First-principles data

According to r2SCAN meta-GGA, SrGeP<sub>2</sub>O<sub>8</sub> (#12) ((001) biaxial strain, ε = -2.4%) has an energy at which optical absorption first reaches 10 per micrometre of 6.761 eV, an optical reflectance for 589 nm light of 6.698 %, a refractive index at 589 nm of 1.698, an Im(ñ) at 589 nm of 0.000, a refractive index at 193 nm of 1.975 and an Im(ñ) at 193 nm of 0.046. At the r2SCAN meta-GGA level, Ge<sub>3</sub>STe<sub>2</sub> (#8) shows an a-axis lattice constant of 7.778 Å, a b-axis lattice constant of 4.068 Å, a c-axis lattice parameter of 9.876 Å, a density of 5.381 g/cc, a mean nearest-neighbor separation of 2.634 Å and an interaxial angle β in the conventional cell of 93.67 °. According to SevenNet-0 (machine-learned potential), YSO (#8) (Cm ordering, 82% unlike pairs) has a mean atomic volume of 18.8 Å³/atom. According to BEEF-vdW, V<sub>2</sub>CrSi<sub>6</sub> (#21) has a density of states N(E) averaged over approximately E<sub>F</sub> ± 0.2 eV of 0.589 states/eV per atom.